Simulation summary

formula & space group & system & functional & remark & result \\
\hline
interstitial-type H defect in an electrode/dielectric/electrode stack of Mo(110) and amorphous Al2O3 & - & at interface 2, 9.0 Å from the electrode's outer plane, in amorphous Al2O3, 8.9×10¹³ per cm² & DFT-HSE06 & one site in one model & defect charge q for the Fermi level at that of the electrode 1 e; Bader electrons gained by the electrode from the defect 0.35; closest-neighbor bond length of the H atom, to O 0.980 Å; Bader effective charge of the H atom (negative = electrons gained) 0.63 e \\
amorphous form of InGaZnO4 & - & O atom (bonded to 1 In, 2 Ga and 1 Zn; 2.61 Å from the defect) at an O vacancy holding one H (charge -1; as H on metal; the missing O was bonded to 3 In and 1 Zn; nearest metals Zn at 1.7 Å, In at 2.0 Å, In at 2.3 Å, In at 2.3 Å and Zn at 3.0 Å) & HSE06 on r2SCAN geometries & such values missed their lab check; a learned potential made the glass; it may ionize in a larger cell; metals trap two of the electrons, and in HSE06 such forms are almost never as stable as charge +1 & nuclear quadrupole coupling constant C_Q of ¹⁷O 0.99 MHz \\
cleavage of the Ga–Sb bond by H3PO4 in water for the Ga(OH)2(H2O)-SbH2 cluster model of GaSb & - & explicit solvation by 3 further H2O, 1 mol dm⁻³ etchant, mechanism in which the metal first coordinates the new ligand & ωB97M-V/C-PCM//B3LYP-D4 & this method missed its lab check; the change with temperature is unreliable; the metal has fewer neighbors than in many solids, so may react far more easily than its film; the metal may hold too few waters; ωB97M-V's barriers on metals are below measured ones & log₁₀(k_TST/s⁻¹) per bond (80 °C, [etchant] = 1 M) -2.0; log₁₀(k_TST/s⁻¹) per bond (160 °C, [etchant] = 1 M) 0.7 \\
electron-attachment-induced fragmentation of vapor-phase ZrCl3(NCO) into ZrCl2(NCO)⁻ and neutral Cl & - & - & B2GP-PLYP-D3(BJ)//ωB97X-D3(BJ) & not checked against measurements; a ground state's spin is unsure & thermochemical reaction threshold ΔE(0 K) 3.64 eV \\
the reaction Rh(CH2CHCHCH2)* → Rh(CH2CHCCH2)* + H* on Rh(211) & - & - & harmonic transition-state theory on r2SCAN+rVV10//rev-vdW-DF2 & the same calculation in rev-vdW-DF2 missed its lab check on barriers; the slab's lower magnetic state isn't used & log₁₀ of the forward rate constant k_f (s⁻¹) at 200 °C 5.6; log₁₀ of the forward rate constant k_f (s⁻¹) at 300 °C 6.8; log₁₀ of the forward rate constant k_f (s⁻¹) at 400 °C 7.7; log10(k_rev/s⁻¹) at 300 °C, per site at unit coverages 6.5 \\
ruthenium & P6_3/mmc & cleavage fracture along a (0001) sheet of C_i defects, C coverage 3.95 atoms nm⁻² or 1 per 4 primitive 1×1 cells, no net cell charge, cleavage through a 2.13 Å interlayer gap & r2SCAN+rVV10 on r2SCAN geometries & not checked against measurements & change in unrelaxed cleavage energy per C atom with respect to the pristine crystal -0.76 eV; σ_max of the rigid traction–separation curve (estimated at the r²SCAN peak position) 42.8 GPa; estimated change in peak cohesive stress (σ_max − σ_max,pure)/σ_max,pure at the r2SCAN peak-traction opening 1.8 % \\
gaseous B(NMe3) & - & name: (trimethylamine)boron & B2GP-PLYP-D3(BJ)//ωB97X-D3(BJ) & not checked against measurements & IP_vert 5.36 eV; adiabatic ionization energy (AIE) 5.16 eV \\
initially clean wurtzite ZnO(10-10) surface after adsorption of 0.7 HF molecules per nm² & - & 1.34 nm^2 surface supercell & rev-vdW-DF2//r2SCAN+rVV10 & - & change in the vacuum level from the unmodified surface, with potentials aligned deep in the slab 0.04 eV \\
Al adatom on free-standing graphene with a tetravacancy (one C and its three nearest neighbours removed) & - & - & rev-vdW-DF2 on r2SCAN+rVV10 geometries & not checked against measurements; leaving the opening costs more & energy barrier for passing through the monolayer from the landing site 0.86 eV \\
amorphous In-Ga-Zn oxide (In:Ga:Zn = 2:3:1) & - & O atom (bonded to 2 In and 2 Ga; 2.58 Å from the defect) at interstitial H (charge -1; as H on metal; nearest metals In at 1.8 Å, Ga at 1.8 Å, Zn at 2.8 Å, Ga at 3.0 Å and In at 3.1 Å) & LAK on r2SCAN geometries & such values missed their lab check; a learned potential made the glass; usually not the lowest form at this charge & nuclear quadrupole coupling constant C_Q of ¹⁷O 4.47 MHz \\
sulfur grain-boundary diffusion along the CSL Σ5 (210)[001] symmetric tilt boundary in face-centred cubic silver & - & - & DFT-PBEsol & the same calculation in r2SCAN missed its lab check; may depend on the cell's width & E_segr vs the solute in its ground-state site in bulk Ag (<0 = bound) -0.64 eV \\
indium zinc oxide (amorphous, 1 In per 5 Zn) & - & H atom (neighbours Zn at 1.71 Å (which has 3 O), Zn at 1.84 Å (3 O), In at 2.15 Å (4 O); nearest O at 2.75 and 2.79 Å) at an O vacancy holding one H (charge +1; as H on metal; the missing O was bonded to 1 In and 3 Zn; nearest metals Zn at 1.9 Å, Zn at 2.0 Å, In at 2.4 Å, Zn at 2.8 Å and Zn at 3.1 Å) & HSE06 on r2SCAN geometries & such values missed their lab check, which had only other elements; a learned potential made the glass & ²H quadrupolar coupling constant (C_Q) 0.046 MHz; EFG tensor asymmetry 0.62 \\
adsorbed cyclic C(CH2CH3)CH2CH2CH2CH on the NiSi(111) surface exposing both Ni and Si & - & - & optB88-vdW//rev-vdW-DF2 & the same calculation in rev-vdW-DF2 missed its lab check & adsorbate binding energy (negative = attractive) -1.70 eV; E_f (vs. CH4(g), H2(g)) 4.18 eV \\
thermal ALD of IrAl on Al/Ir-terminated IrAl(110) from IrH(PF3)4, then Al(CH3CH(CH2)CH3)3 & - & doses: 10 Pa for 2 s then 100 Pa for 10 s, with 5 s purges & a mean-field microkinetic model on optB88-vdW//rev-vdW-DF2 (worse than guessing on published processes) & this model missed its lab check; growth from the precursor alone may be false; no growth of IrAl, with solid C favoured; that may be false, as this functional puts deposition too far uphill & net areal density of Al atoms added per cycle at 100 °C 0.00 atoms/nm²; net areal density of Ir atoms added per cycle at 100 °C 0.00 atoms/nm²; net areal density of Al atoms added per cycle at 200 °C 0.00 atoms/nm²; net areal density of Ir atoms added per cycle at 200 °C 0.00 atoms/nm² \\
isolated neutral F–Sn atom pair & - & lowest state found, impact parameter b = 0, vs. E_cm & scalar-relativistic Hartree-Fock & not checked against measurements & distance of closest approach r_0 at E = 1000 eV 0.4837 Å; distance of closest approach r_0 at E = 3000 eV 0.3153 Å \\
CF3 on a (2×2)-O overlayer at fcc hollows on Ir(111), θ_O = 1/4 ML & - & molecularly adsorbed at 0.98 per nm² & r2SCAN+rVV10 & a bond of the surface opens & net atoms-in-molecules (Bader) charge on the adsorbate 0.54 e; ΔΦ_ads 0.29 eV; absolute value of the Hirshfeld magnetic moment on the adsorbate 0.00 μ_B \\
ruthenium monosilicide & Pm-3m & unsupported (111) film with a thickness of 0.42 nm, made, 5 atomic layers, symmetric Si termination & DFT-r2SCAN & not checked against measurements & per-atom excess energy E_exc vs. bulk (0 K, extra atoms vs. diamond Si) 0.586 eV per atom; surface energy per nominal area at 0 K (excess atoms referenced to diamond-cubic Si) 1.59 J/m² \\
clean TiN(100) slab versus an a-Si3N4 slab with mixed termination (4.3 NH2 + 4.3 NH per nm²) & - & initial uptake of SiH2I2 after the inhibitor aniline (100 Pa; a layer with a one-molecule gap in each cell wherever it stays), precursor supplied at 10 Pa & transition-state theory on rev-vdW-DF2//r2SCAN+rVV10 (no better than guessing on published processes) & this method missed its lab check on sticking probabilities; first steps on ideal surfaces, not a film's selectivity; one patch of a glass that a learned potential made; the limits are for a further step that takes 1 s or no time; the slab has a lower form; this approach missed its lab check on selectivity; uptake on TiN(100) may be too high & lower bound on log₁₀(r_TiN(100)/r_Si3N4) at 250 °C -9.3; lower bound on log₁₀(r_TiN(100)/r_Si3N4) at 400 °C -9.7; lower bound on log₁₀(r_TiN(100)/r_Si3N4) at 550 °C -9.9; upper limit of lg(R_TiN(100)/R_Si3N4) at T = 250 °C 0.5; upper limit of lg(R_TiN(100)/R_Si3N4) at T = 400 °C 0.9; upper limit of lg(R_TiN(100)/R_Si3N4) at T = 550 °C 1.2 \\
otherwise H-terminated Si(001)-(2×1) with rebonded SB steps & - & reaction PH3(g) → PH2* + H* (dissociative adsorption) at the two atoms of the upper terrace's last dimer (bare Si and bare Si), periodic surface cell, 4.73 nm² & HSE06-D3(BJ)//r2SCAN+rVV10 with a CCSD(T) cluster correction & r2SCAN+rVV10 missed its lab check on barriers & activation barrier from the adsorbed state 0.71 eV; ΔE_TS with reactants at infinite separation as reference -0.08 eV; E_a,rev 2.19 eV \\
wurtzite GaN with Mg on 8.33% of the cation sites and Si on 8.33% of the cation sites & - & (0001) film at 0% biaxial strain, one quasi-random Ga40Mg4Si4N48 cell, single domain & DFT-r2SCAN & the same calculation in r2SCAN+rVV10 missed its lab check & d33,f (clamped film, out-of-plane) 1.97 pm/V \\
free-standing (100) slab of tetragonal (P42/nmc) ZrO2 with 8 cation layers & - & 5 adsorbed H2O per face per 37 Å² surface unit cell, indices based on a 3.6 × 3.6 × 5.2 Å unit cell & r2SCAN+rVV10 & this method missed its lab check; rough, as the bare film leaves this phase & adsorption energy per H2O relative to the bare film (negative if favorable) -1.108 eV \\
gaseous Ni(MeCp)H & - & name: hydrido(methylcyclopentadienyl)nickel & r2SCAN-D4//ωB97X-D3(BJ) & not checked against measurements; the double hybrid and the other functionals disagree & electron affinity at the fixed neutral geometry 0.96 eV; AEA 1.02 eV \\
an isolated pair of neutral Pt and Pb atoms & - & lowest electronic state found, head-on collision, by centre-of-mass energy & scalar-relativistic PBE0 & not checked against measurements & distance of closest approach r_0 at E = 300 eV 1.057 Å; distance of closest approach r_0 at E = 1000 eV 0.802 Å; distance of closest approach r_0 at E = 3000 eV 0.602 Å \\
gaseous VH2⁻ & - & quintet, anion of: vanadium dihydride & ωB97X-D3(BJ) & - & net Hirshfeld charge on the V atom -0.38 e; charge on each hydrogen atom by Hirshfeld partitioning -0.31 e; Hirshfeld spin density on V 3.89; unpaired spin population on each hydrogen from Hirshfeld analysis 0.06 \\